Ge2Si(100) (P2/m), 10.3 Å film, hydrogen-capped; LDA; ionization potential 4.62 eV
BiTe2Br4 (P-1), two-dimensional (2D) nanosheet, 1 layer; rVV10; ionization potential 6.45 eV
RhSbS3, two-dimensional (2D) nanosheet; HSE06+SOC; ionization potential 5.62 eV
Ag2SnSSe2 (Cmc21), (010) surface, 7.2 Å film; LDA; ionization potential 5.66 eV
copper germanium sulfide(100) (Imm2), 5.6 Å film; r2SCAN+SOC; ionization potential 5.17 eV
AlSc2Y2N5(110) (C2/m), 12.1 Å film; TASK; ionization potential 2.37 eV
AlCsSe2(001) (C2/c), 11.1 Å film; r²SCAN; ionization potential 5.36 eV
Sc2In3N5 (R3m), (11-20) surface, 7.0 Å film; PBEsol; ionization potential 4.55 eV
KCuH2 (C2/m), (110) surface, 8.3 Å film; HSE06; ionization potential 3.96 eV
Hf3S3Se2Te (R3), sheet, 1 layer; LDA (remark: doubtful); ionization potential 5.65 eV
TiSn3S2Se6 (Cm), sheet, 2 layers; HSE06+D3 (remark: doubtful); ionization potential 6.47 eV
Pt2Sn3S10 (C2/m), two-dimensional (2D) nanosheet, 1 layer; HISS; ionization potential 7.41 eV